Relaxed structures from a DFT study of the aqueous oxidation of the Ge-Si bond of Ge(SiH3)2(OH)-SiH3 (a cluster model of SiGe) by H2O2 with F⁻; 3 further explicit waters, its parts already together, multistep oxidation

They can include metastable forms and fragments. Learned potentials proposed many of the starting structures.

The reactants' complex (1 F, 1 Ge, 18 H, 6 O and 3 Si atoms, charge -1, singlet), relaxed in B3LYP-D4 in a continuum of water:
29
pbc="F F F"
O -0.712 0.654 0.673
Ge -1.2 0.107 -1.019
Si -3.117 -1.317 -0.748
Si -1.742 2.176 -2.103
Si 0.634 -1.033 -2.073
O 1.988 2.231 -0.081
O 1.04 2.586 0.949
F 0.775 -0.991 2.036
O 0.027 -3.421 1.407
O 1.393 1.203 3.483
O 2.888 -0.164 0.746
H -0.201 -0.038 1.177
H -4.196 -0.582 -0.037
H -3.619 -1.738 -2.083
H -2.759 -2.525 0.038
H -2.292 1.893 -3.453
H -2.759 2.912 -1.308
H -0.529 3.022 -2.239
H 0.147 -1.561 -3.375
H 1.77 -0.111 -2.323
H 1.095 -2.17 -1.238
H 2.366 1.363 0.244
H 0.302 1.914 0.807
H 0.316 -2.499 1.636
H 0.132 -3.475 0.446
H 1.407 1.815 2.722
H 1.155 0.346 3.06
H 2.108 -0.535 1.243
H 3.584 -0.063 1.412

The products' complex (1 F, 1 Ge, 18 H, 6 O and 3 Si atoms, charge -1, singlet), relaxed in B3LYP-D4 in a continuum of water:
29
pbc="F F F"
O -0.192 0.578 -1.397
Ge 1.468 0.516 -0.682
Si 2.806 -0.647 -2.307
Si 2.087 2.638 0.259
Si 1.568 -2.15 1.127
O 1.277 -0.563 0.801
O -4.053 0.814 -0.229
F -1.769 1.988 0.047
O -0.997 0.539 2.107
O -1.424 -1.929 -1.158
O -2.893 -1.304 1.177
H -0.816 1.157 -0.858
H 2.01 -1.748 -2.901
H 4.017 -1.189 -1.644
H 3.199 0.32 -3.361
H 3.499 2.56 0.71
H 1.949 3.693 -0.775
H 1.204 2.932 1.413
H 2.702 -2.27 2.078
H 0.361 -2.755 1.741
H 1.912 -2.881 -0.12
H -3.443 -0.632 0.712
H -4.715 1.33 0.253
H -1.281 1.145 1.372
H -0.167 0.145 1.769
H -1.935 -1.796 -0.329
H -0.973 -1.066 -1.29
H -2.206 -0.75 1.616
H -3.197 1.325 -0.131

An intermediate (1 F, 1 Ge, 18 H, 6 O and 3 Si atoms, charge -1, singlet), relaxed in B3LYP-D4 in a continuum of water:
29
pbc="F F F"
O 0.193 0.4 1.592
Ge -1.622 0.182 0.57
Si -2.893 0.809 2.576
Si -1.752 -2.207 1.122
Si -0.37 -1.367 -3.069
O 0.902 -0.86 -2.073
O 1.553 0.272 -2.711
F 1.363 2.52 0.923
O 2.045 -1.125 0.462
O 0.347 2.231 -1.447
O 3.562 1.18 0.461
H 0.613 1.303 1.376
H -2.472 0.163 3.858
H -2.851 2.28 2.84
H -4.342 0.48 2.4
H -1.589 -2.581 2.561
H -3.09 -2.728 0.704
H -0.747 -3.026 0.381
H -1.337 -0.265 -3.258
H 0.176 -1.801 -4.374
H -0.95 -2.497 -2.314
H -0.499 1.8 -1.216
H 0.767 2.399 -0.555
H 2.696 -0.381 0.42
H 1.657 -1.154 -0.438
H 3.872 1.417 -0.426
H 1.139 1.053 -2.212
H 0.865 -0.252 1.229
H 2.764 1.756 0.62

An intermediate (1 F, 1 Ge, 18 H, 6 O and 3 Si atoms, charge -1, singlet), relaxed in B3LYP-D4 in a continuum of water:
29
pbc="F F F"
O -0.309 1.292 0.713
Ge -0.668 1.035 -1.178
Si -3.065 1.448 -1.163
Si 0.172 3.144 -2.048
Si 0.403 -1.393 -1.615
O 0.77 -2.219 2.56
O 1.556 -1.268 3.308
F 1.122 -2.974 -1.792
O -1.389 -0.726 2.114
O 2.304 -3.643 0.684
O 2.163 0.557 1.458
H -0.587 2.158 1.049
H -3.609 1.536 -2.551
H -3.471 2.703 -0.462
H -3.802 0.339 -0.488
H 1.663 3.205 -2.01
H -0.225 3.323 -3.476
H -0.315 4.349 -1.311
H 1.67 -0.753 -1.187
H -0.576 -1.836 -0.596
H -0.023 -1.281 -3.028
H -0.078 -1.715 2.374
H 1.837 -0.608 2.608
H -2.012 -1.158 1.51
H -1.027 0.047 1.597
H 1.918 -3.477 -0.197
H 1.753 -3.113 1.299
H 1.266 0.871 1.157
H 2.562 0.155 0.671

An intermediate (1 F, 1 Ge, 18 H, 6 O and 3 Si atoms, charge -1, singlet), relaxed in B3LYP-D4 in a continuum of water:
29
pbc="F F F"
O -1.467 0.72 -0.439
Ge 0.422 0.983 0.05
Si 0.008 1.8 2.315
Si 0.704 3.191 -0.952
Si 3.147 -0.481 0.443
O -1.639 -0.161 -2.907
O -1.94 -1.552 -2.652
F 4.677 -0.985 0.836
O -2.456 -1.231 1.122
O -0.627 -3.236 0.877
O 0.383 -2.243 -1.469
H -2.008 1.51 -0.285
H -0.279 0.692 3.277
H 1.184 2.528 2.882
H -1.153 2.737 2.431
H 0.758 3.13 -2.445
H 1.991 3.822 -0.526
H -0.37 4.185 -0.637
H 3.098 -0.649 -1.02
H 2.278 -1.395 1.205
H 3.131 0.923 0.904
H -1.615 0.232 -1.978
H -1.082 -1.886 -2.264
H -2.126 -0.503 0.525
H -3.315 -1.487 0.756
H -1.104 -4.072 0.766
H -1.333 -2.548 0.994
H 0.668 -1.354 -1.175
H 0.062 -2.668 -0.634

An intermediate (1 F, 1 Ge, 18 H, 6 O and 3 Si atoms, charge -1, singlet), relaxed in B3LYP-D4 in a continuum of water:
29
pbc="F F F"
O -1.225 0.486 -1.331
Ge 0.234 1.945 -1.601
Si 1.017 2.016 0.73
Si -1.395 3.732 -1.189
Si 1.026 -2.483 -1.126
O -0.085 -1.647 -2.35
O 0.668 -1.133 -3.482
F 1.938 -3.296 0.177
O -0.947 -1.689 2.673
O -2.13 0.182 1.11
O 1.782 -1.893 2.474
H -1.661 -0.492 1.67
H 1.759 0.785 1.14
H 2.006 3.134 0.837
H 0.014 2.257 1.813
H -0.696 5.025 -0.915
H -2.282 3.993 -2.364
H -2.317 3.5 -0.034
H 1.847 -1.254 -0.962
H 1.492 -3.482 -2.122
H -0.243 -2.684 -0.37
H 2.101 -1.007 2.241
H -0.864 -0.385 -1.684
H 0.884 -0.215 -3.211
H 0.038 -1.764 2.599
H -2.039 1.019 1.59
H -1.553 0.337 -0.391
H 1.912 -2.426 1.656
H -1.283 -2.563 2.421

An intermediate (1 F, 1 Ge, 18 H, 6 O and 3 Si atoms, charge -1, singlet), relaxed in B3LYP-D4 in a continuum of water:
29
pbc="F F F"
O 0.614 1.2 1.136
Ge -1.371 0.957 1.7
Si -0.691 -0.104 3.806
Si -1.698 -1.251 0.661
Si 2.172 -2.401 0.208
O 1.205 0.053 -2.559
O 1.807 1.352 -2.722
F 0.851 2.749 -0.808
O -1.325 0.566 -3.149
O 1.633 -0.872 -0.122
O -1.676 2.658 -1.457
H 1.033 0.367 0.781
H -1.824 -0.885 4.392
H -0.293 0.876 4.864
H 0.457 -1.055 3.691
H -1.621 -1.239 -0.83
H -3.101 -1.665 0.985
H -0.843 -2.397 1.1
H 2.061 -2.581 1.672
H 1.359 -3.422 -0.499
H 3.59 -2.557 -0.208
H -2.092 2.356 -0.63
H 1.449 1.885 -1.942
H -1.535 1.313 -2.528
H 0.238 0.206 -2.801
H 1.478 -0.56 -1.061
H -1.863 -0.178 -2.836
H 0.702 1.869 0.37
H -0.716 2.758 -1.212
